Calculated properties

the gas-phase ligand exchange Pt(CH3)2(cod) + SiH2Cl2 → PtH(CH3)(cod) + SiHCl2CH3 (cod: 1,5-cyclooctadiene) was studied in ωB97X-D3(BJ), where its Pt–H internuclear separation for the new bond in the first-listed product equals 1.59 angstrom, its BO_Mayer(Pt–H) of the new bond in product 1 equals 0.92, its Hirshfeld atomic charge of platinum in product 1 equals 0.27 e, its newly formed Si–C bond distance in product 2 equals 1.85 angstrom, its Mayer bond order of the second product's new silicon–carbon bond equals 1.15 and its q(Si) (Hirshfeld, second product) equals 0.36 e.